Computed values

| crystal | symmetry | case | lab value | functional | remark | result |
|---|---|---|---|---|---|---|
| cubic barium difluoride | Fm-3m, no. 225 | under biaxial strain of -2% in the (110) plane | unstrained BaF2 (cubic, Fm-3m): static permittivity 7.33 (at 2 MHz) | PBE | - | static dielectric constant 7.9 |
| Cr3V2NaO8 | Cm, no. 8 | - | - | PBE+U | - | mean atomic volume 11.4 A^3/atom |
| diarsenic triselenide | C2/m, no. 12 | (100) in-plane biaxial strain of +4.5%, no out-of-plane cell relaxation | unstrained As2Se3 (phase not stated): smallest direct gap 2.2 eV (single crystal, optical absorption and photoconduction) | HSE06@PBE | - | calculated smallest direct gap 0.982 eV |
| NbTiCrN3 | P3m1, no. 156 | under biaxial strain of +1% in the (11-20) plane | - | PET-OMat-S (machine-learned potential) | - | strain energy per atom 2.424 meV per atom; avg. in-plane stress (+ = tension) 3.955 GPa |
| SnAl2SrO6 | I-42m, no. 121 | - | - | PBEsol | - | me* 0.31 mₑ |
| ZrHf3S8 | P2/m, no. 10 | - | - | PBE+D3(BJ) | - | mean atomic volume 21.6 A^3/atom |
| V3Ti4N7 | C2/m, no. 12 | under uniaxial strain of +2% in the [100] direction | - | GFN1-xTB (tight binding) | - | mean atomic volume 8.4 A^3/atom |
| SnRuSr2O6 | P4/mcc, no. 124 | - | - | LDA | - | calculated band gap 0.00 eV |
| silver tetraiodobismuthate | Imma, no. 74 | - | - | PBE | doubtful | hole effective mass (harmonic mean over directions) 1.285 mₑ |
| CdZnSn2Sb4 | I-4 | -2% uniaxial strain along [100] | - | PBE | - | length of lattice vector c 13.10 angstrom; density ρ 5.476 g/cm^3; ⟨dNN⟩ 2.748 angstrom; shortest bond length from Cd to its first coordination sphere 2.832 angstrom; distance from Cd to its farthest first-shell neighbor 2.832 angstrom; average transverse strain 0.708 % |
| CuMo2 | P-3m1, no. 164 | - | - | MACE-MPA-0 (machine-learned potential) | - | ΔEf 0.37 eV atom⁻¹ |
| AlSc4YN6 | Cm, no. 8 | - | - | SevenNet-0+D3(BJ) (machine-learned potential) | - | Voigt–Reuss–Hill shear modulus 110.6 GPa; polycrystalline Young's modulus (Hill) 282.5 GPa; Voigt-Reuss-Hill Poisson ratio ν_VRH 0.277; longitudinal sound velocity vl (polycrystalline) 8.790 km s⁻¹; polycrystalline shear wave velocity 4.885 km s⁻¹; θD from the mean sound velocity 721.1 K |